Computed values

Crystal, Symmetry, Case, Theory, Remark, Result
Ag2GaAl6, C2/m, "neutral Ne interstitial, 27-atom cell, from the pure elements", rMS-RPBEl, doubtful: it includes the strain energy of another functional's geometry, formation energy 4.50 eV
Sr₄FeSbO₈, "Cmmm, orthorhombic", "neutral strontium vacancy (V_{Sr}) (site 2 of 2), 28-atom cell", TASK, not the ground state, net spin moment of the cell 7.999 μB; largest spin moment on one atom 3.607 μB
SrPd₁₂, "Immm, orthorhombic", -, r²SCAN, -, lattice constant a 5.222 Å; lattice constant b 9.107 Å; lattice constant c 9.107 Å
TiTa2VSi8, C2, -, r²SCAN, -, lattice constant a 3.503 Å; lattice constant b 13.69 Å; lattice constant c 7.106 Å
(112̄0) InBiTe₂ surface, "R3m, rhombohedral", 8.8 Å film, TASK, -, ionization potential 4.56 eV
Mg₂TiIr₅B₂, "P4/mbm, tetragonal", "carbon incorporated on the boron sublattice (C_{B}), 1 in 8", HSE, doubtful, substitution energy 2.34 eV
CaCr₂O₆, "C2/m, monoclinic", -, HSE, -, calculated gap between filled and empty levels 2.292 eV; largest spin moment on one atom 1.126 μB
Co₂Ge (dicobalt germanide), "Pnma, orthorhombic", -, GGA-PBEsol, -, magnetic moment 0.25 μB/atom